First-principles data

DFT (r2SCAN) gives C$_{\mathrm{i}}$ in Ti$_2$N in P4$_2$/mnm, tetragonal (C pushes one N aside and takes its lattice position, CH$_4$/H$_2$ atmosphere at 1 bar of each gas, barring compound formation) (remark: not checked against measurements; the lowest interstitial has a host atom off its site, which may take a high barrier to reach; in the undisturbed crystal it would dissolve less, bind to vacancies much more strongly and perhaps move faster; beyond the dilute limit, so only a formal value) a base-10 logarithm of the solid solubility of carbon at 100 °C in atoms per matrix atom of 0.6, a base-10 logarithm of the solid solubility of carbon at 400 °C in atoms per matrix atom of 2.9 and a base-10 logarithm of the solid solubility of carbon at 800 °C in atoms per matrix atom of 4.2.

r²SCAN+rVV10 on rescaled r²SCAN geometries predicts that C$_{\mathrm{i}}$ in Cu in Fm$\bar{3}$m, cubic (CH$_4$ and H$_2$ partial pressures of 1 bar each, compound formation neglected) (remark: the same calculation in r2SCAN missed its lab check on heats of solution) has a base-10 logarithm of the solid solubility of carbon at 100 °C in atoms per matrix atom of -41.8, a base-10 logarithm of the solid solubility of carbon at 400 °C in atoms per matrix atom of -20.9 and a base-10 logarithm of the solid solubility of carbon at 800 °C in atoms per matrix atom of -10.9.

PBEsol on rescaled r²SCAN geometries gives C$_{\mathrm{i}}$ in AlOs in Pm$\bar{3}$m, cubic (CH$_4$ and H$_2$ partial pressures of 1 bar each, compound formation neglected) (remark: not checked against measurements) a base-10 logarithm of the solid solubility of carbon at 100 °C in atoms per matrix atom of -28.3, a base-10 logarithm of the solid solubility of carbon at 400 °C in atoms per matrix atom of -13.4 and a base-10 logarithm of the solid solubility of carbon at 800 °C in atoms per matrix atom of -6.2.